DFT results

[PET-OMAD-S+D3(BJ) (machine-learned potential)] KLi2Bi in R-3m: modulus of rigidity (Hill average) = 19.88 GPa, Young's modulus (Voigt–Reuss–Hill average) = 42.92 GPa, single-crystal elastic constant C11 = 71.64 GPa, single-crystal elastic constant C12 = 10.51 GPa, single-crystal elastic constant C13 = -7.50 GPa, single-crystal elastic constant C33 = 35.12 GPa